Computed values

At the DFT-r2SCAN level, LaCu2Ag3 [P6/mmm, No. 191] (remark: doubtful) shows a phonon-induced electrical resistivity parallel to the basal plane at 300 K of 46.03 micro-ohm cm, a phonon contribution to the c-axis resistivity at 300 K of 17.51 micro-ohm cm, an e-ph coupling constant of 0.549 and an electron mean free path (EMFP) at 300 K of 4.351 nm.